Computed values

methyl-functionalized amorphous SiO₂ (model of SiOCH) with 2.8 Si-CH₃/nm² and 1.4 OH/nm², reaction O-H* + Ru(chd)(CO)3 → O-Ru(CO)3(chd·H)* (Ru(chd)(CO)3 = tricarbonyl(1,3-cyclohexadiene)ruthenium) at a full inhibitor layer of butylphosphonic acid (bound by BuPO3H2 + OH* → PC4H10O3* + H2O; 0.7 per nm²), 1.45 nm² of surface per supercell by r2SCAN+rVV10 (remark: not checked against measurements; a higher saddle may lie on the way; an unconfirmed saddle; one patch of a glass that a learned potential made; the slab may have a lower form) → transition-state energy (relative to the separated reactants) 2.50 eV, activation barrier (from the adsorbed state) 3.18 eV, shift of the transition-state energy by the inhibitor (inhibited less uninhibited surface, each at its best site) 1.89 eV